[r²SCAN with half a core hole] gallium zinc oxide (amorphous, 1 Ga per 1 Zn), O atom (neighbours Ga at 1.85 Å (which has 4 O), Ga at 1.85 Å (4 O), Zn at 2.21 Å (4 O), Zn at 2.36 Å (5 O)), quenched structure 4, no defects, broadening of 1 eV, energy axis shifted so the ZnO peak matches experiment (remark: not checked against measurements; a learned potential made the glass): peak cross-section of the O K-edge absorption (1st of 4 peaks) = 0.99 Mb, peak cross-section of the O K-edge absorption (2nd of 4 peaks) = 1.05 Mb, peak cross-section of the O K-edge absorption (3rd of 4 peaks) = 0.89 Mb, peak cross-section of the O K-edge absorption (4th of 4 peaks) = 0.53 Mb
[LAK with a full core hole on r²SCAN geometries] low-density non-crystalline InGaZnO4 (mass density 5.53 g/cm³), O atom (neighbours Ga at 1.83 Å (which has 5 O), Zn at 1.90 Å (4 O), Zn at 1.91 Å (4 O)), quenched structure 7, no defects, broadening of 1 eV, energy axis shifted so the ZnO peak matches experiment (remark: not checked against measurements; a learned potential made the glass): peak cross-section of the O K-edge absorption (1st of 3 peaks) = 1.01 Mb, peak cross-section of the O K-edge absorption (2nd of 3 peaks) = 0.86 Mb, peak cross-section of the O K-edge absorption (3rd of 3 peaks) = 0.59 Mb
[LAK with a full core hole on r²SCAN geometries] gallium zinc oxide (amorphous, 2 Ga per 1 Zn), O atom (neighbours Ga at 1.83 Å (which has 4 O), Ga at 1.87 Å (4 O), Zn at 2.00 Å (4 O)), quenched structure 5, no defects, broadening of 1 eV, energy axis shifted so the ZnO peak matches experiment (remark: not checked against measurements; a learned potential made the glass): peak cross-section of the O K-edge absorption (1st of 4 peaks) = 1.15 Mb, peak cross-section of the O K-edge absorption (2nd of 4 peaks) = 1.03 Mb, peak cross-section of the O K-edge absorption (3rd of 4 peaks) = 0.47 Mb, peak cross-section of the O K-edge absorption (4th of 4 peaks) = 0.35 Mb